Simulation summary

PBEsol on HSE06 geometries predicts that a N monovacancy complexed with a B monovacancy in c-BN (charge +2, spin 1, about C3v symmetry, nucleus: B with 4 N at 1.53 to 1.58 Å, 1.53 Å from the atom with the most spin, mean of 3 alike) (remark: the sign means little, as η is near 1) has an e²qQ/h for ¹¹B of 0.33 MHz.